DFT results

When Te1 Zn1 in No. 216 is calculated with r²SCAN+D4, the total magnetic moment per atom is 0.00 μB per atom. When Li2PdCl6 in P-1 is calculated with r²SCAN+rVV10, the total magnetic moment per atom is 0.00 μB per atom. We ran DFT (r2SCAN) on Fe1 In1 Rh2 in No. 225 and found that its total magnetic moment per atom is 1.13 μB per atom. When rock-salt NaCl is calculated with DFT (r2SCAN), the total magnetic moment per atom is 0.00 μB per atom. We ran r²SCAN+rVV10 on RaCuP in P63/mmc and found that its total magnetic moment per atom is 0.00 μB per atom. When Cs1 P4 Re4 Th1 in No. 123 is calculated with DFT-PBE, the total magnetic moment per atom is 0.00 μB per atom. We ran r²SCAN+rVV10 on beta-CsPbBr3 and found that its total magnetic moment per atom is 0.00 μB per atom. We ran HSE06+D3 on As1 Br3 O4 Pb3 in No. 160 and found that its total magnetic moment per atom is 0.00 μB per atom. When SnRu6Mo12Se24 in P-1 is calculated with r²SCAN+rVV10, the total magnetic moment per atom is 0.00 μB per atom. We ran DFT (r2SCAN) on ZrGe2 in Cmcm and found that its total magnetic moment per atom is 0.00 μB per atom. We ran DFT-PBE on Ce1 Tc2 in No. 227 and found that its total magnetic moment per atom is 0.00 μB per atom. When Ir3 Si1 Y2 in No. 194 is calculated with DFT-PBEsol, the total magnetic moment per atom is 0.00 μB per atom.